Q: What does r²SCAN give for FeNi2AuN (P4/mmm)?
A: The volume per atom is 11.3 Å3/atom.